Calculated properties

According to HSE06, NaTcO(AsO4) in Pna2_1, no. 33 has a calculated Eg^dir of 2.97 eV.
According to r²SCAN, BaIr5B3 in P-6m2, no. 187 has a mass density of 13.94 g cm⁻³, an E_hull (compound itself excluded from the hull) of 100 meV atom⁻¹, a cohesive energy of 6.56 eV per atom and a density of states at the Fermi level of 0.46 per eV per atom.
At the r2SCAN+rVV10 level, the (010) surface plane of AlOBr (aluminum oxide bromide) in Pca2_1, no. 29 shows a specific surface energy of 0.11 J/m^2.
According to r²SCAN, the NaBaP (10-12) surface in P6_3/mmc, no. 194 (remark: perhaps lowered by a distortion) has a specific surface energy of 0.56 J/m^2.
According to r²SCAN, MgMnB4 in Pbam, no. 55 has a B0 of 193 GPa.
At the r²SCAN level, K2GeH6 in Fm-3m, no. 225 shows a magnetic moment of 0.00 μ_B/atom.
According to r²SCAN, ZnInGeN3 in Pna2_1, no. 33 has a mass density of 6.45 g cm⁻³, an E_hull (compound itself excluded from the hull) of 24 meV atom⁻¹ and a cohesive energy of 3.92 eV per atom.
According to r2SCAN+rVV10, Sr12Pb4Po3Te13 in Im-3m has an atomic volume of 36.9 Å³/atom.